Computed values

tetragonal sodium aluminum hydride (Na₂AlH₅) [P4/mmm]
functional: r²SCAN+rVV10
hole effective mass (harmonic mean over directions): 0.901 m0
median optical transition energy: 7.617 eV

Ta3Ir2PdGaAlIn [Pm], +1.5% uniaxial strain along [001]
functional: r²SCAN
near-Fermi-level density of states (DOS, window half-width ≈ 0.2 eV): 0.426 states/eV per atom
energy difference ΔE with respect to the unstrained lattice: 2.279 meV/atom
axial stress under uniaxial loading (tensile positive): 3.087 GPa

trigonal palladium nickel indium antimonide (PdNi₂InSb) [P3m1], (0001) biaxial strain, ε = +2%
functional: r²SCAN
perpendicular strain ε_⊥ along the (0001) normal: -1.200 %

C2H3AuClN [P21/m], at 2 GPa
functional: rVV10
remark: without LO-TO splitting
top zone-centre optical mode: 3036 1/cm

rhombohedral B2 Mn1 O6 Sr1 [R-3], uud state
functional: WC
maximum local spin moment: 2.424 Bohr magnetons
relative total energy (ferromagnetic start = 0): 5.664 meV per Mn atom

monoclinic Ge2 H6 K1 Tl1 [Pm]
functional: r²SCAN
formation energy from the elements: 0.01 eV atom⁻¹

tetragonal La-Zr-Ir compound LaZr₂Ir₂ [I4/mmm]
functional: vdW-DF
remark: doubtful: it includes the strain energy of another functional's geometry
formation energy from the elements: -0.84 eV atom⁻¹

SeOCl2 [P21/m], at 1 GPa
functional: r²SCAN+D3(BJ)
calculated minimum direct band gap: 3.397 eV

cubic Co4 Hf1 In4 Ni4 Zr3 [P-43m]
functional: mBEEF
near-Fermi-level density of states (DOS, window half-width ≈ 0.4 eV): 0.282 states/eV per atom
degree of spin polarisation around E_F: 42.03 %
maximum local spin moment: 1.603 Bohr magnetons

PbLi4P2 [Cmmm]
functional: r²SCAN+D3(BJ)
near-Fermi-level density of states (DOS, window half-width ≈ 0.2 eV): 0.366 states/eV per atom

monoclinic calcium yttrium scandium oxide (Ca₂Y₃ScO₈) [Cm]
functional: r²SCAN
electron band mass: 0.86 m0

orthorhombic Ti-Al compound TiAl₂ [Cmcm]
functional: HSE
calculated band-gap energy: 0.00 eV

TlGaF6 [R-3]
functional: HSE
electron band mass: 0.54 m0

orthorhombic Fe-In compound Fe₅In [Cmmm]
functional: vdW-DF-cx
near-Fermi-level density of states (DOS, window half-width ≈ 0.2 eV): 0.862 states/eV per atom
degree of spin polarisation around E_F: -32.94 %
maximum local spin moment: 2.447 Bohr magnetons

monoclinic lutetium aluminum tantalum oxide (LuAlTa₂O₈) [P2]
functional: GGA-PBEsol
strong-absorption onset (α = 10 μm⁻¹): 4.300 eV
R(589 nm): 16.21 %
index of refraction n for 589 nm light: 2.348
extinction coefficient at 589 nm: 0.000
index of refraction n for 193 nm light: 1.986

monoclinic magnesium niobium oxide (Mg₃Nb₂O₈) [C2/m]
functional: TASK
median optical transition energy: 9.584 eV